{"compound": "AlMo3", "space_group": "Fm-3m, cubic", "method": "EAM (force field)", "lowest Γ-point phonon frequency excluding acoustic modes (imaginary reported as negative) [cm^-1]": 182.0}
{"compound": "Ca3Ni8In", "space_group": "R3m", "method": "DFT (r2SCAN)", "average DOS within approximately ±0.4 eV of the Fermi level [states/eV per atom]": 0.810}
{"compound": "CrO2S3Sb2", "space_group": "I4/mmm, tetragonal", "system": "collinear AFM, moments changing sign from one (110) plane to the next", "method": "DFT (PBEsol)", "D_calc [g/cc]": 5.647, "average nearest-neighbor distance [angstrom]": 2.279}
{"compound": "Cr4Ta5", "space_group": "I4/mmm, tetragonal", "method": "DFT (r2SCAN)", "average DOS within approximately ±0.2 eV of the Fermi level [states/eV per atom]": 0.851}
{"compound": "KNaMnH6", "space_group": "P42/mmc", "method": "DFT (LDA)", "average volume per atom [Å³ per atom]": 12.0}
{"compound": "Ca2ZnS3", "space_group": "P-3m1", "method": "RPA@r²SCAN", "remark": "doubtful: it includes the strain energy of another functional's geometry", "formation energy per atom [eV atom⁻¹]": -1.90}
{"compound": "Al3BGaP5", "space_group": "R3m, rhombohedral", "method": "DFT (r2SCAN)", "theoretical lowest direct bandgap [eV]": 1.292}
{"compound": "ordered AlSb0.25As0.75", "space_group": "Amm2, orthorhombic", "method": "DFT (PBEsol)", "electron band mass [m_e]": 0.14}
{"compound": "Ag2Al3CuY3", "space_group": "P-62m, hexagonal", "method": "DFT (PBEsol)", "average volume per atom [Å³ per atom]": 20.0}
{"compound": "AlScSnZn", "space_group": "Pmmm, orthorhombic", "method": "OFR2", "theoretical band gap [eV]": 0.00}
{"compound": "As2AuCs3K2", "space_group": "R-3m, rhombohedral", "method": "PBEsol+D3", "remark": "doubtful: it includes the strain energy of another functional's geometry", "formation energy per atom [eV atom⁻¹]": -0.42}
{"compound": "Ga4SeS3", "space_group": "C2/m", "system": "C2/m order with 44% unlike pairs", "method": "r²SCAN+D3(BJ)", "formation energy per atom [eV atom⁻¹]": -0.78}
{"compound": "NbO (niobium(II) oxide)", "space_group": "I-4m2, tetragonal", "method": "DFT (r2SCAN)", "formation energy per atom [eV atom⁻¹]": -1.65, "experimental value": "NbO (Pm-3m): formation enthalpy = -98 kcal/mol (298 K)"}
{"compound": "BiCl6Cr", "space_group": "C2, monoclinic", "method": "DD-RSH-CAM", "net magnetic moment μ [μB per atom]": 0.38}
{"compound": "Au4In3Sb", "space_group": "P2/c, monoclinic", "method": "v2-sregTM", "average DOS within approximately ±0.4 eV of the Fermi level [states/eV per atom]": 0.344}
{"compound": "Ag4Sc5Zn", "space_group": "P4/mmm, tetragonal", "system": "uniaxially strained by -1.5% along [110]", "method": "DFT (PBEsol)", "average volume per atom [Å³ per atom]": 19.0}